Ag3La4Si (P4/mmm, #123) / r²SCAN / spectral reflectance R(λ) at 450 nm: 46 % / spectral reflectance R(λ) at 550 nm: 54 % / spectral reflectance R(λ) at 633 nm: 50 % / spectral reflectance R(λ) at 650 nm: 49 %
Pd6Au5S (Immm) / r²SCAN / spectral reflectance R(λ) at 450 nm: 52 % / spectral reflectance R(λ) at 550 nm: 57 % / spectral reflectance R(λ) at 633 nm: 61 % / spectral reflectance R(λ) at 650 nm: 61 %
IrSb2 (Pnnm, #58) / r²SCAN / main component V_zz of the EFG tensor at Sb: -18.1 ×10²¹ V/m² / η_Q(Sb): 0.33 / Sb quadrupolar coupling magnitude: 238 MHz / position of the highest-frequency peak in the antimony NQR spectrum: 69.9 MHz
C13H13BrN2O2 (P21, #4) / r2SCAN+rVV10 shifted to the HSE06 gap / RI (long-wavelength limit): 1.71 / high-frequency relative permittivity: 2.93 / n(589 nm): 1.74 / long-wavelength birefringence: 0.199 / Δn at 589 nm: 0.219 / constringence: 35